- surface reaction AlClF2* → AlF2* + Cl* on aluminum-terminated D023-ZrAl3(110): rev-vdW-DF2 length of the breaking Al-Cl bond in the transition state 2.98 angstrom, magnitude of the TS imaginary frequency with the slab atoms held fixed 86 cm-1, net Bader charge on the adsorbate in the activated complex -1.40 e, ZPE difference between transition state and initial state -0.02 eV
- dissociation of adsorbed Al(CH3)2Cl into adsorbed Al(CH3)2 and Cl on PF3-precovered Al/Rh-terminated RhAl(110) (3.0 PF3/nm²), 1.01 nm² cell: rev-vdW-DF2 (remark: the saddle has no imaginary mode on a rigid slab) length of the breaking Al-Cl bond in the transition state 3.34 angstrom, net Bader charge on the adsorbate in the activated complex -0.07 e, ZPE difference between transition state and initial state -0.03 eV
- dissociation of adsorbed AlCl3 into adsorbed AlCl2 and Cl on CO-precovered Al/Ni-terminated NiAl(110) (8.5 CO/nm²), 0.94 nm² cell: rev-vdW-DF2 (remark: the barrier may be too high, as the path starts above the reactants' lowest state; the saddle has no imaginary mode on a rigid slab) length of the breaking Al-Cl bond in the transition state 2.81 angstrom, net Bader charge on the adsorbate in the activated complex 0.07 e, ZPE difference between transition state and initial state -0.01 eV
- cleavage of one Al–Cl bond in adsorbed Al(CH3CH(CH2)CH3)Cl2 to give adsorbed Al(CH3CH(CH2)CH3)Cl and Cl on Al-terminated Ni2Al3(10-11): rev-vdW-DF2 length of the breaking Al-Cl bond in the transition state 3.43 angstrom, magnitude of the TS imaginary frequency with the slab atoms held fixed 58 cm-1, net Bader charge on the adsorbate in the activated complex -1.49 e, ZPE difference between transition state and initial state -0.02 eV